Calculated properties

formula; system; functional; remark; result
amorphous multicomponent oxide with In, Ga and Zn cations in a mole ratio of 5:1:3; O atom (neighbours Ga at 1.80 Å (which has 4 O), In at 2.18 Å (6 O), In at 2.19 Å (6 O)), defect-free, quenched sample 6, 1 eV broadening, energy scale calibrated to ZnO's measured peak; r2SCAN with half a core hole; "such values missed their lab check; a learned potential made the glass"; "onset of the O K-edge absorption (where the cross-section reaches 0.25 Mb) 531.79 eV; centroid of the O K-edge absorption (over 528 to 548 eV) 538.29 eV; peak energy of the O K-edge absorption (1st of 2 peaks) 534.5 eV; peak energy of the O K-edge absorption (2nd of 2 peaks) 537.7 eV"
amorphous multicomponent oxide with In, Ga and Zn cations in a mole ratio of 1:4:1; O atom (neighbours Ga at 1.82 Å (which has 4 O), Ga at 1.85 Å (4 O), Zn at 2.22 Å (5 O)), defect-free, quenched sample 5, 1 eV broadening, energy scale calibrated to ZnO's measured peak; LAK with a full core hole on r2SCAN geometries; "such values missed their lab check; a learned potential made the glass"; "onset of the O K-edge absorption (where the cross-section reaches 0.25 Mb) 532.40 eV; centroid of the O K-edge absorption (over 528 to 548 eV) 538.10 eV; peak energy of the O K-edge absorption (1st of 3 peaks) 533.9 eV; peak energy of the O K-edge absorption (2nd of 3 peaks) 535.5 eV; peak energy of the O K-edge absorption (3rd of 3 peaks) 539.8 eV"
amorphous In-Zn-O with In:Zn = 1:5; "O atom (neighbours Zn at 1.96 Å (which has 4 O), Zn at 1.98 Å (4 O), Zn at 2.13 Å (4 O), In at 2.17 Å (5 O); 2.84 Å from the defect) at an O vacancy (charge 0; the missing O was bonded to 4 Zn; nearest metals Zn at 1.7 Å, Zn at 1.9 Å, Zn at 2.1 Å, Zn at 2.8 Å and Zn at 2.9 Å), 1 eV broadening, energy scale calibrated to ZnO's measured peak"; LAK with a full core hole on r2SCAN geometries; "such values missed their lab check; a learned potential made the glass; it may ionize in a larger cell"; "onset of the O K-edge absorption (where the cross-section reaches 0.25 Mb) 531.61 eV; centroid of the O K-edge absorption (over 528 to 548 eV) 538.30 eV; peak energy of the O K-edge absorption (1st of 5 peaks) 532.7 eV; peak energy of the O K-edge absorption (2nd of 5 peaks) 534.0 eV; peak energy of the O K-edge absorption (3rd of 5 peaks) 537.9 eV; peak energy of the O K-edge absorption (4th of 5 peaks) 542.7 eV"
amorphous In-Ga-Zn oxide (In:Ga:Zn = 1:3:6); random O atom, defect-free; r2SCAN with a full core hole; "such values missed their lab check; a learned potential made the glass"; "onset of the O K-edge absorption (where the cross-section reaches 0.25 Mb, with 1 eV broadening, calibrated to ZnO's measured peak, mean over the 9 sites where it's bonded to 1 Ga and 2 Zn) 532.24 eV; onset of the O K-edge absorption (where the cross-section reaches 0.25 Mb, with 1 eV broadening, calibrated to ZnO's measured peak, mean over the 9 sites where it's bonded to 1 Ga and 3 Zn) 532.54 eV; onset of the O K-edge absorption (where the cross-section reaches 0.25 Mb, with 1 eV broadening, calibrated to ZnO's measured peak, mean over the 3 sites where it's bonded to 1 In and 2 Ga) 532.59 eV; onset of the O K-edge absorption (where the cross-section reaches 0.25 Mb, with 1 eV broadening, calibrated to ZnO's measured peak, mean over the 6 sites where it's bonded to 1 In, 1 Ga and 1 Zn) 532.07 eV; onset of the O K-edge absorption (where the cross-section reaches 0.25 Mb, with 1 eV broadening, calibrated to ZnO's measured peak, mean over the 7 sites where it's bonded to 1 In, 1 Ga and 2 Zn) 532.07 eV; onset of the O K-edge absorption (where the cross-section reaches 0.25 Mb, with 1 eV broadening, calibrated to ZnO's measured peak, mean over the 3 sites where it's bonded to 1 In and 2 Zn) 531.55 eV"